DFT results

We ran GGA-PBEsol on a ThCr2Si2-type ScCo2Si2(100) slab (3.7 Å film) and found that its surface energy per unit area is 2.39 J/m2.